Computed values

- Mo(acac)3* → Mo(acac)2* + acac* on B-precovered Mo(110) (24.0 B/nm²), 1.75 nm² cell, acac: acetylacetonate: r2SCAN+rVV10//rev-vdW-DF2 (remark: the same calculation in rev-vdW-DF2 missed its lab check on clean surfaces' barriers; the search may have missed a lower arrangement of the layer; DFT didn't follow the whole path; it binds differently on the clean surface) ΔEa,app (covered − clean), with gas-phase reference states 4.41 eV
- ZrO₂:(La,V) in the polar Pca2₁ phase, on 3.12% and 3.12% of cation sites respectively, fully relaxed, single Zr₃₀LaVO₆₄ SQS: LDA (remark: not checked against measurements) a lattice parameter 5.235 Å, b 5.029 Å, lattice constant c 5.048 Å
- a-InZnO (In:Zn = 1:5), O atom (bonded to 4 Zn; 3.16 Å from the defect) at an O vacancy (charge +2; the missing O was bonded to 2 In and 2 Zn; nearest metals Zn at 2.3 Å, Zn at 2.4 Å, In at 2.4 Å, In at 2.7 Å and Zn at 2.9 Å): HSE06 on r2SCAN geometries (remark: such values missed their lab check; a learned potential made the glass) C_Q(¹⁷O) 3.03 MHz
- gas-phase abstraction Ru(p-cymene)(trimethylenemethane) + CH₃ → Ru(cyclo[C(CH(CH₂)(CH₃))CHCHC(CH₃)CHCH])(trimethylenemethane) + CH₄, cymene: p-cymene, tmm: trimethylenemethane: transition-state theory with Eckart tunneling on ωB97M-V//ωB97X-D3(BJ) (remark: not checked against measurements) log10(k∞/k_coll) at 100 °C -10.8, log10(k∞/k_coll) at 200 °C -9.7, log10(k∞/k_coll) at 300 °C -8.8, log10(k∞/k_coll) at 400 °C -8.2
- Ir (iridium) [Fm3̄m, #225], (1 1 0) facet, slab thickness 16.3 Å, 1×1 surface unit cell, geometry optimized, interplanar distance at the cut 1.36 Å, uppermost Ir atom: r2SCAN (remark: r2SCAN probably overstates the clean faces' magnetism) out-of-plane displacement Δz from the bulk site (positive outward) -0.14 Å, lateral atomic relaxation from the bulk-truncated position 0.00 Å, partial charge from Bader analysis -0.05 e, minimum Ir-Ir distance 2.603 Å
- the reaction TaF5(g) + 13/4 SiH2Cl2(g) → TaSi2(s) + 5/4 SiF4(g) + 13/2 HCl(g): RPBE//rev-vdW-DF2 (remark: this method missed its lab check, putting depositions too far uphill) electronic contribution to the reaction energy 2.74 eV, free energy of reaction, ΔGr, at 200 °C and a partial pressure of 1 bar for each gas 0.89 eV, free energy of reaction, ΔGr, at 300 °C and a partial pressure of 1 bar for each gas 0.52 eV, free energy of reaction, ΔGr, at 400 °C and a partial pressure of 1 bar for each gas 0.15 eV
- hydrolysis of the Ge–Si bond in the SiGe cluster model Ge(SiH₃)(OH)₂-SiH₃ by H2O in aqueous solution, associative reaction in pure water with 4 more waters included explicitly: PBE0-D3(BJ)/SMD//B3LYP-D4 (remark: this method missed its lab check) ΔG(separated reactants → reactant complex) at 25 °C 12.2 kJ/mol, G_rel of the 1st intermediate (adduct, T = 25 °C, referenced to separated reactants) 82.5 kJ/mol, G_rel(TS2) at 25 °C (Ge–Si bond rupture, isolated reactants = 0) 144.8 kJ/mol, ΔG of the second intermediate vs. separated reactants (bond broken, new group bound to the center, 25 °C) 140.8 kJ/mol, relative Gibbs energy of the third transition state (hydrogen transfer, 25 °C, separated reactants = 0) 142.0 kJ/mol, ΔGPC relative to isolated reactants (T = 25 °C) 0.1 kJ/mol
- non-crystalline MgAl₂O₄, one triplet O2 molecule, at one cell's bottleneck, in a ring of 5 Al and 5 O atoms, centred 1.21 Å from the nearest atom of the undisturbed glass, closest contact O to Al 2.15 Å: transition-state theory on r2SCAN+rVV10 (remark: not checked against measurements; a learned potential made the glass; bonds of the glass change; the search can miss sites where the gas takes an electron or reacts; for the intact gas, which may also react with the glass; the gas is partly an ion, which semilocal DFT favours; a lower path may be missing; uncertain by an order of magnitude or more; a real film may be far more permeable) log₁₀ gas permeability in mol·m/(m²·s·Pa), that cell, dilute limit, 25 °C -67.9, log₁₀ gas permeability in mol·m/(m²·s·Pa), that cell, dilute limit, 200 °C -48.6, log₁₀ gas permeability in mol·m/(m²·s·Pa), that cell, dilute limit, 400 °C -38.8
- reaction Rh(C2H4)2(Cp)* → Rh(cyclo[CCHCHCHCH])(C2H4)2* + H* on Rh(211) precovered with 7.9 O per nm², A = 1.78 nm²: RPBE//rev-vdW-DF2 (remark: the barrier may be too high, as the path starts above the reactants' lowest state) TS energy vs. gas-phase reactant 3.36 eV
- elementary step Ru(CH₃)Cl(CO)₃* + H* → RuCl(CO)₃* + CH₄* on Al/Ru-terminated RuAl(110): optB88-vdW//rev-vdW-DF2 (remark: the same calculation in rev-vdW-DF2 missed its lab check; a much lower path may exist) activation energy Ea (reference: reactants adsorbed separately) 1.70 eV
- a P vacancy near the interface of pseudomorphic In0.5Ga0.5As on InP(001), 2.3 Å into the InP from interface 1, at a site bonded to 4 In: HSE06 (remark: one site in one model; one charge is only metastable; this method missed its lab check; includes rebonding) offset ΔQ of the potential energy minima in the configuration coordinate diagram, +3/+1 18.2 amu^½ Å
- otherwise clean GaSb(110), reaction AsH3(g) + CH3* → AsH2* + CH4(g) (exchange with a surface group; the molecule's H atom bonds to the surface group's C atom, and the rest of the molecule stays on the surface) at a surface Ga atom, a neighbouring Sb bears H, 1.58 nm² cell: r2SCAN+rVV10 (remark: not checked against measurements) binding energy before reaction (negative if bound) -0.68 eV, energy of the separated products relative to the separated reactants -0.95 eV, E_rxn with the gaseous product still adsorbed, relative to the separated reactants -1.16 eV, product desorption energy 0.21 eV
- Si (elemental silicon), pair made of a Si interstitial and a substitutional As atom (Siᵢ–As_{Si}), μ_tot(q = +3) = 0 μB, μ_tot(q = +2) = 1 μB: HISS (remark: one charge is never the lowest (negative U); the pair isn't bound at some charges; such values missed their lab check) Franck–Condon shift dFC in charge state +3, from the geometry of charge state +2 0.39 eV, Huang-Rhys parameter for charge state +3, from the relaxed geometry of charge state +2 19, energy of the effective phonon mode at charge +3, 1D configuration coordinate for the +3/+2 transition 20 meV, Franck–Condon shift dFC in charge state +2, from the geometry of charge state +3 0.28 eV, Huang-Rhys parameter for charge state +2, from the relaxed geometry of charge state +3 13, energy of the effective phonon mode at charge +2, 1D configuration coordinate for the +3/+2 transition 22 meV
- Ge–O bond cleavage in Ge(OH)-OGeOH (a cluster model of GeO) by H₃PO₄ in aqueous solution, 3 additional explicit water molecules, 1 M etchant, associative mechanism: LC-ωPBE-D3(BJ)/SMD//B3LYP-D4 (remark: this method missed its lab check; no saddle was found, so a constrained structure stands in for it) Gibbs free energy change at 25 °C from the separated reactants to transition state 1 (Ge-O bond-forming step) 13.9 kJ/mol, Gibbs energy of the third transition state relative to the separated reactants (Ge-O forms and Ge-O breaks, 25 °C) -5.5 kJ/mol
- ferroelectric o-phase (Pca21) Hf₀.₅Zr₀.₅O₂ (111) layer between two grounded Ru (0001) contacts, 6 cation planes thick, ordered alloy, hcp Ru strained to fit the film, single domain, polarization counted from cubic fluorite, with Ga in place of all the outermost cations and 1/2 O removed for each outermost cation at its top interface, polarized toward the top interface, at the interface that the polarization points away from: r2SCAN+rVV10 (remark: not checked against measurements; an interface reacted) interface distance d from the film's terminal cations to the electrode's first atomic layer 2.91 Å, buckling of the interfacial electrode plane 0.17 Å, Bader charge summed over the near half of the electrode, per interface area 1.51 e/nm², average atoms-in-molecules (AIM) charge q(O) of the film's outermost oxygen -1.24 e, signed distance from the film's outermost cation plane to its outermost oxygen atom (outward positive) 1.00 Å
- ZnCu [Pm3̄m, #221], cleavage fracture on (100) planes, split across an interplanar gap of 1.46 Å, exposing zinc on one face and copper on the opposite face: r2SCAN number of broken bonds per unit area 70.4 per nm², constrained (uniaxial-strain) modulus M normal to the plane 144 GPa
- gas-phase ion-pair formation e⁻ + Mn(OH)(acac) → Mn(acac)⁺ + OH⁻ + e⁻, acac: acetylacetonato: ωB97M-V//ωB97X-D3(BJ) (remark: not checked against measurements) thermochemical onset at 0 K 8.85 eV
- sinoite (disilicon dinitride oxide), silicon–oxygen divacancy (VSi–VO), charge-state-specific ground-state geometry: DD-r2SCAN (remark: the supercell may bias an open shell's anisotropy; not checked against measurements) lowest diagonal component of the elastic dipole tensor in its principal axes, for charge state -1 and a Fermi level at the valence band edge (positive if it swells the crystal) 2.9 eV, middle eigenvalue of the elastic dipole tensor, charge state -1, EF at the valence band maximum (positive for lattice expansion) 3.4 eV, largest principal value of the elastic dipole tensor in charge state -1 with the Fermi level at the VBM (positive for lattice expansion) 10.1 eV
- zircon (ZrSiO₄), pair made of a vacancy on the O sublattice and a substitutional F impurity at the O site (VO–FO), charge-state-specific ground-state geometry: DD-r2SCAN (remark: not checked against measurements) lowest diagonal component of the elastic dipole tensor in its principal axes, for charge state +1 and a Fermi level at the valence band edge (positive if it swells the crystal) -8.6 eV, middle eigenvalue of the elastic dipole tensor, charge state +1, EF at the valence band maximum (positive for lattice expansion) -3.9 eV, largest principal value of the elastic dipole tensor in charge state +1 with the Fermi level at the VBM (positive for lattice expansion) 0.0 eV
- α-AlF₃(011̄2), 5c site, reaction Al(OiPr)3* → Al vacancy + Al(OiPr)3(g) at a top Al atom (originally bonded to 5 F), cell area 1.92 nm²: ωB97M-V//r2SCAN+rVV10 (remark: not checked against measurements; a state may be metastable) energy required for desorption of the etch product 5.32 eV
- In-Ga-Zn oxide (amorphous, 1:4:1 metal atomic ratio), Ga atom (neighbours O at 1.83, 1.90, 1.94, 1.99 and 2.05 Å; nearest metal Ga at 2.89 Å; 2.41 Å from the defect) at interstitial H (charge +1; as a hydroxyl; nearest metals Ga at 2.4 Å, Ga at 2.4 Å, Ga at 2.8 Å, Zn at 3.0 Å and Ga at 3.1 Å): r2SCAN ΔSCF (remark: not checked against measurements; a learned potential made the glass; without the cell's charged background, about 0.2 eV higher per unit of positive charge) EB(Ga 2p) − ⟨EB(Ga 2p, defect-free film)⟩ 0.18 eV
- In-Ga-Zn oxide (amorphous, 10:1:1 metal atomic ratio), In atom (bonded to 5 O; 3.48 Å from the defect) at an O vacancy holding one H (charge -1; as H on metal; the missing O was bonded to 3 In and 1 Zn; nearest metals In at 2.1 Å, In at 2.1 Å, Zn at 2.2 Å, In at 2.6 Å and Zn at 3.7 Å): LAK on r2SCAN geometries (remark: such values missed their lab check, which had only other elements; a learned potential made the glass; it may ionize in a larger cell; metals trap two of the electrons, and in HSE06 such forms are almost never as stable as charge +1) C_Q(¹¹⁵In) -165 MHz
- the reaction O2* → 2 O* on Ru(0001) precovered with 5.9 CO per nm², 1.02 nm² cell: rev-vdW-DF2 (remark: this method missed its lab check on clean surfaces' barriers; no saddle, as the path falls straight to the products) energy of the highest point on the proposed reaction path with respect to the isolated adsorbed products 3.64 eV
- bcc elemental tantalum, Ta-vacancy-assisted migration of Ta-site vanadium, path: the lowest for long-range travel: PBEsol (remark: a rival form or path lies close; this method missed its lab check) energy barrier to migration with the cell volume changed hydrostatically by -1.5% 1.002 eV, energy barrier to migration with the cell volume changed hydrostatically by +1.5% 0.936 eV, activation energy for migration in the most favorable orientation, (110) biaxial strain of -2% 0.975 eV, activation energy for migration in the most favorable orientation, (110) biaxial strain of +2% 0.878 eV, Em under [100] uniaxial stress at -1% strain (most favourable orientation) 0.973 eV, Em under [100] uniaxial stress at +1% strain (most favourable orientation) 0.964 eV
- wz-AlN:Zn,Ge with 4.17% Zn and 4.17% Ge as percentages of all cation sites, zero stress, one Al₄₄Zn₂Ge₂N₄₈ SQS supercell, coherent switching path through the planar layered-hexagonal structure: PBEsol (remark: the same calculation in r2SCAN+rVV10 missed its lab check; real films switch at far lower fields) intrinsic Ec from the steepest slope of the path (forward) 29.6 MV/cm, intrinsic Ec from the steepest slope of the path (backward) 29.7 MV/cm
- the reaction Si3H8* → SiH3SiH2SiH2* + H* on Ni-terminated δ-Ni2Si(100) (axes b < a < c) precovered with 2.9 CH2CHCH2 per nm², 1.05 nm² cell: harmonic transition-state theory on optB88-vdW//rev-vdW-DF2 (remark: the same calculation in rev-vdW-DF2 missed its lab check on clean surfaces' barriers; the layer rearranges into a higher form than its reference, and a lower one may exist; an adsorbate has partly split; it may split as it lands) log10 k_fwd (s⁻¹) at 200 °C 9.5, log10 k_fwd (s⁻¹) at 300 °C 10.1, log10 k_fwd (s⁻¹) at 400 °C 10.6
- the product complex of the gas-phase abstraction Rh(Me-amd)(CO)2 + F → Rh(CH3NC(CH3)NCH2)(CO)2 + HF, doublet; Me-amd: N,N'-dimethylacetamidinate: ωB97M-V//ωB97X-D3(BJ) (remark: not checked against measurements) ΔH(298 K) relative to separated reactants -252.6 kJ/mol
- interstitial La in Si-rich a-SiN:H (13 at.% H), q = +3, midgap Fermi level, mean over the most stable site in each supercell: r2SCAN (remark: not checked against measurements; the glass is a bond-switching model) heat of solution relative to bulk La 0.74 eV, solution energy relative to an isolated La atom -3.19 eV
- ZnS [F-43m], interstitial Ag at the S core of the 30° Shockley partial, Burgers vector 1/6⟨112⟩, line along ⟨110⟩, glide plane (111), core structure: glide set, unreconstructed, one defect per 15.2 Å of line: dielectric-dependent r2SCAN hybrid on r2SCAN geometries (remark: the same calculation in r2SCAN missed its lab check in Si; includes the potential of a charged line, which depends on the cell) binding energy to the dislocation in charge state +1 (positive = attractive) 2.22 eV
- amorphous In₂O₃ (a-In₂O₃), O atom (bonded to 4 In; 3.21 Å from the defect) at an O vacancy holding one H (charge +1; as H on metal; the missing O was bonded to 4 In; nearest metals In at 2.3 Å, In at 2.4 Å, In at 2.5 Å, In at 2.6 Å and In at 3.5 Å): r2SCAN (remark: not checked against measurements; a learned potential made the glass; without the cell's charged background, about 0.2 eV higher per unit of positive charge; with the core hole its sign may differ) O 1s binding energy shift in the initial-state approximation, relative to the O mean in the pristine film 0.08 eV, initial-state O 1s core-level binding energy shift relative to the same atom in the defect-free structure 0.14 eV
- chlorine incorporated in place of oxygen in an amorphous oxide of In, Ga and Zn in the atomic ratio 1:2:1, site-averaged: r2SCAN (remark: a learned potential made the glass; not checked against measurements; the sites that gave a value needn't be typical) Fermi level, counted upwards from the conduction band minimum, at which the ion takes two electrons and parts into a neutral O vacancy and a distant ion (charge +1) 0.66 eV
- Ge(100)-(2×1), with one SH and one H on each dimer, and every SH on the same side of the row, reaction S-H* + Si2Cl6 → S-Si(SiCl3)Cl2* + HCl (first ligand exchange; SiCl3 = trichlorosilyl), 1.28 nm² cell: ωB97M-V//r2SCAN+rVV10 (remark: not checked against measurements) binding energy before reaction (negative if bound) -0.48 eV, energy of the separated products relative to the separated reactants 0.10 eV, overall reaction energy at the best site found, separated reactants to separated products -0.06 eV, E_rxn with the gaseous product still adsorbed, relative to the separated reactants 0.09 eV, product desorption energy 0.01 eV